Calculated properties

When P substituting for Cu at the coincidence interface of Al-terminated θ-CuAl2(001) with TiN(001) (one solute atom per 0.72 nm², matched at 1:4 surface cells, rotated by 0°, TiN strained by 0.3% and 0.3%) is calculated with RPBE (remark: not checked against measurements; an idealized interface, with no sites tried inside the TiN; the solute relaxes over 1 Å off that site), the E_seg at the most stable segregation site, relative to a substitutional site in bulk CuAl2 (negative if bound) is -0.07 eV. We ran HSE on Au on Si's site in beta-Si3N4 (P63/m) (charge -2, spin 1/2, about C1 symmetry, nucleus: N with 2 Si at 1.65 Å and 1 Au at 2.04 Å, 2.04 Å from the atom with the most spin) and found that its isotropic ¹⁴N hfcc is 16.2 MHz, its dipolar hyperfine coupling T of ¹⁴N (A∥ = A_iso + 2T) is 4.15 MHz, its ¹⁴N nuclear quadrupole coupling constant is -2.11 MHz, its electric field gradient asymmetry parameter is 0.36, its Voronoi spin population of the atom is 0.085 electrons and its s-orbital spin population in the atom's PAW sphere is 0.006 electrons. We ran PBEsol on r2SCAN+rVV10 geometries on Fe in place of Al at the 180° domain wall on (21-30) in wurtzite AlN (an IDB* with a kink every 2½ cells, whose step moves those kinks, charge 0, one defect per 82 Å² of wall) (remark: not checked against measurements) and found that its Eb to the domain wall (positive if attractive) is 0.029 eV and its magnitude of the defect energy difference between the two domains is 0.000 eV. We ran PBEsol + Boltzmann transport with a constant mean free path on SrBi3 (No. 221) (relaxed using the r2SCAN functional) (remark: not checked against measurements; without dispersion, so weakly bound layers or chains may lie too far apart) and found that its transverse Lorentz-force magnetoresistance Δρ/ρ (mean over three axes, B × MFP = 100 T nm) is 1.6 %, its transverse Lorentz-force magnetoresistance Δρ/ρ (mean over three axes, B × MFP = 1000 T nm) is 40 %, its relative resistivity change from orbital motion in a longitudinal magnetic field, averaged over three axes at Bℓ = 100 T nm is 0.66 % and its relative resistivity change from orbital motion in a longitudinal magnetic field, averaged over three axes at Bℓ = 1000 T nm is 11 %. We ran B3LYP-D4/C-PCM on the transition state in the aqueous cleavage of the Hf-O bond of Hf(OH)3-OHf(OH)3 (a cluster model of HfO2) by OH⁻ (4 further explicit waters, etchant at 1 mol/L, hydrolysis; at this point: Hf-O breaks) and found that its length of the Hf–O bond to the leaving group is 3.124 Å and its absolute value of the imaginary frequency is 102 cm⁻¹. When the aqueous equilibrium [Zr(OH)4(H2O)2] + H2NSO3⁻ + H⁺ ⇌ [Zr(H2NSO3)(OH)3(H2O)3] (ligand, in any protonation state: sulfamate) is calculated with ωB97M-V/C-PCM//B3LYP-D4 with no outer waters and a literature proton hydration energy (remark: not checked against measurements, and ωB97M-V/SMD's mean absolute error on binding constants is 8.1 log units), the decadic logarithm of Keq at 25 °C is 2.0. We ran CCSD(T)//ωB97X-D3(BJ) on the gas-phase dissociative electron attachment e⁻ + FeI(CO) → Fe(CO) + I⁻ (remark: not checked against measurements; a ground state's spin is unsure) and found that its 0 K thermochemical limit for the reaction is 0.77 eV. We ran r2SCAN-D4//ωB97X-D3(BJ) on the gas-phase dissociative ionization e⁻ + GaMe2Br → GaMe2 + Br⁺ + 2 e⁻ (remark: not checked against measurements) and found that its 0 K thermochemical limit for the reaction is 15.94 eV. We ran rev-vdW-DF2 on r2SCAN+rVV10 geometries on the reaction Si-O + CH3OH → Si-OCH3 + H-O of one molecule with one Si-O bond in a-SiO2 (for one 1.62 Å Si–O bond selected for low product energy, attacked Si coordinated by 4 O, leaving O by 2 Si, Si–O–Si angle 143°) (remark: not checked against measurements; a learned potential made the glass) and found that its energy of the pre-reaction complex relative to the gas-phase molecule and the bare glass is -0.33 eV. We ran transition-state theory on r2SCAN+rVV10 on bis(ethylcyclopentadienyl)ruthenium adsorbed on a full inhibitor layer of thiophene (bound by thiophene → C4H3S* + ½ H2; 3.9 per nm²) on bare TiN(100) (1.78 nm² cell) (remark: not checked against measurements; with estimated vibrations) and found that its Arrhenius activation energy for molecular desorption (250 °C) is 0.77 eV, its base-10 logarithm of the Arrhenius A factor for non-dissociative desorption in s⁻¹ at 250 °C is 18.2, its log10[k_des,mol (s⁻¹)] at 150 °C is 9.1, its log10[k_des,mol (s⁻¹)] at 250 °C is 10.9 and its log10[k_des,mol (s⁻¹)] at 350 °C is 12.0. When bulk Ge (Fd-3m) containing Bi_Ge defects at a site fraction of 1.56% (6.8×10²⁰ cm⁻³) (neutral dopants on a regular lattice, r2SCAN cell of the dopant-free crystal, SOC off, L valley used for the CBM) is calculated with HSE06 on r2SCAN geometries (remark: not checked against measurements; the band edge that is followed isn't the host's outermost in this method), the calculated EC − EV of the undoped host is 0.734 eV. When gaseous AlMe2(StBu) (name: (tert-butanethiolato)dimethylaluminium) is calculated with ωB97M-V without VV10//ωB97X-D3(BJ) (remark: not checked against measurements), the rotationally averaged electronic polarisability in the static limit is 18.7 Å³. When BiCl3(ads) on clean Cu(111) (associative (non-dissociative) adsorption at 1.14 nm⁻²) is calculated with r2SCAN+rVV10 (remark: this method missed its lab check; at best metastable, as a reacted form is lower in r2SCAN+rVV10), the adsorption energy E_ads (negative = exothermic) is -0.70 eV. We ran r2SCAN+rVV10//rev-vdW-DF2 on the surface step SiH3OC(CH3)(CHC(CH3)(O))* → SiH2OC(CH3)(CHC(CH3)(O))* + H* on the Rh(211) surface (remark: the same calculation in rev-vdW-DF2 missed its lab check; it probably has a faster way to split; the saddle is mainly another motion than the bond's breaking; the slab's lower magnetic state isn't used) and found that its Ea,app (from the gas-phase reactant) is -2.75 eV. We ran LAK on r2SCAN geometries on an O atom (neighbours Ga at 1.84 Å (which has 3 O), Zn at 1.87 Å (4 O), Ga at 1.94 Å (5 O); 2.63 Å from the defect) at an O vacancy (charge +1; the missing O was bonded to 2 Ga and 1 Zn; nearest metals Ga at 1.6 Å, Zn at 2.0 Å, Ga at 2.5 Å, Ga at 2.8 Å and Ga at 3.2 Å) in Ga-Zn-O in the amorphous phase (Ga:Zn at. ratio 5:1) (remark: not checked against measurements; a learned potential made the glass; this form is never the stable one in HSE06) and found that its ¹⁷O isotropic hyperfine coupling constant is -76.9 MHz, its principal ¹⁷O hyperfine coupling constant of smallest magnitude is -67.0 MHz, its principal value of A(¹⁷O) with the second-largest magnitude is -67.8 MHz and its oxygen-17 principal hyperfine parameter A of largest magnitude is -95.8 MHz. When hydrogen interstitial at the Σ5 (310)[001] symmetric tilt GB in IrAl (CsCl structure type) (0.85 nm² per solute atom) is calculated with RPBE (remark: not checked against measurements), the Rice-Wang strengthening energy per solute atom (positive = strengthening, negative = embrittling), solute left at its as-cleaved site is -0.75 eV. We ran r2SCAN + Boltzmann transport with a constant mean free path on Ba3Al2Ge2 (Immm) (r2SCAN structure, axes a < b < c) (remark: this method missed its lab check; a component's sign depends on the scattering that is assumed; so anisotropic that a polycrystal's value can lie far from the mean) and found that its initial slope dρ_H/dB of the ordinary Hall resistivity for B ∥ a at 295 K (negative if electron-like) is 29.1 ×10⁻¹⁰ m³/C, its ordinary RH (B ∥ b, B → 0, 295 K) is -17.0 ×10⁻¹⁰ m³/C, its low-field ordinary Hall coefficient RH at 295 K for B ∥ c is -1.20 ×10⁻¹⁰ m³/C and its direction-averaged initial slope dρ_H/dB of the ordinary Hall resistivity at 295 K (negative if electron-like) is 3.62 ×10⁻¹⁰ m³/C. We ran RPBE//rev-vdW-DF2 on the dissociation of adsorbed CH3CH2CH into adsorbed CH3CH2C and H on Ir(111) (remark: not checked against measurements) and found that its reaction energy relative to isolated adsorbed species, without coadsorbate interactions is -0.95 eV. When the cobalt–bismuth neutral-atom pair in isolation (lowest-energy state found, separate α and β spatial orbitals) is calculated with scalar-relativistic r2SCAN, the net number of unpaired electrons at 0.35 Å is 4, the net number of unpaired electrons at 0.4 Å is 2, the net number of unpaired electrons at 0.45 Å is 2, the net number of unpaired electrons at 0.5 Å is 2, the net number of unpaired electrons at 0.6 Å is 2 and the net number of unpaired electrons at 0.7 Å is 2. We ran r2SCAN+rVV10 on anatase TiO2:Gd,H (1 Gd replacing Ti, 1 interstitial H, 8-formula-unit cell) (lowest-energy config. found, stress σ = 0, s.g. P1) (remark: not checked against measurements) and found that its smallest unit cell dimension is 3.760 Å, its second-largest lattice parameter is 3.781 Å, its longest lattice parameter is 10.196 Å, its formula-unit volume is 36.22 Å³ and its largest deviation of an atom from its ideal position is 0.84 Å. We ran harmonic transition-state theory on rev-vdW-DF2 on CH2C(C)CH2_ads → CH2CCH2_ads + C_ads on Mo2N(001) (β phase, Mo/N surface termination) (remark: this method missed its lab check on barriers) and found that its base-10 logarithm of the forward reaction rate constant in s⁻¹ at 200 °C is -6.0, its base-10 logarithm of the forward reaction rate constant in s⁻¹ at 300 °C is -2.5, its base-10 logarithm of the forward reaction rate constant in s⁻¹ at 400 °C is -0.1 and its lg(k_rev/s⁻¹) at 300 °C, site-normalised, unit coverages is -6.2. We ran detailed balance with unit sticking on rev-vdW-DF2 on surface-bound Al(CH3CH(CH2)CH3)I2 on Al3Ti (110), Al-terminated (remark: this method missed its lab check on binding energies; an adsorbate has partly split; some starts fell apart, so it may be short-lived) and found that its common logarithm of the desorption rate coefficient k_des in s⁻¹ at 200 °C is -4.1, its common logarithm of the desorption rate coefficient k_des in s⁻¹ at 300 °C is -0.3 and its common logarithm of the desorption rate coefficient k_des in s⁻¹ at 400 °C is 2.4. When the Si-terminated CoSi2(111) surface with one Si atom at 6.1 Å depth replaced by Ir is calculated with rev-vdW-DF2, the Ir height above the topmost atoms of the clean surface is -6.05 Å, the displacement Δr of Ir from its nominal lattice site is 0.04 Å, the shortest Ir–Co distance is 2.34 Å, the shortest Ir–Si distance is 2.68 Å, the Ir Bader charge is -0.54 e and the maximum host-atom displacement is 0.09 Å. We ran rev-vdW-DF2 on SiF3CH3 adsorbed on Si-terminated Mo3Si(110) (remark: this method missed its lab check on binding energies) and found that its harmonic-oscillator adsorption free energy at 10 Pa, 200 °C is 0.82 eV, its harmonic-oscillator adsorption free energy at 10 Pa, 300 °C is 1.05 eV and its harmonic-oscillator adsorption free energy at 10 Pa, 400 °C is 1.27 eV.